Crystal	Symmetry	Case	Functional	Valence band maximum below the vacuum level [eV]
InBPSb	P3m1	(11-20) surface, 7.8 Å film	PBE0@PBE	5.34